Calculations on InNi4Nd (P63mc) with a learned potential, on a structure that the potential relaxed and DFT didn't yield a volume by a learned potential, on a structure that it relaxed and DFT didn't of 14.82 Å³ per atom, a formation energy by a learned potential, on a structure that it relaxed and DFT didn't of -0.340 eV per atom and an energy above rivals by a learned potential, on a structure that it relaxed and DFT didn't of 32 meV per atom. Calculations on ScSbSiO6 (P312) with a learned potential, on a structure that the potential relaxed and DFT didn't yield a volume by a learned potential, on a structure that it relaxed and DFT didn't of 10.38 Å³ per atom, a formation energy by a learned potential, on a structure that it relaxed and DFT didn't of -2.767 eV per atom and an energy above rivals by a learned potential, on a structure that it relaxed and DFT didn't of 77 meV per atom.